Simulation summary

monoclinic NiTaO$_4$ (P2/c), (110) slab by r²SCAN → surface formation energy 1.10 J/m²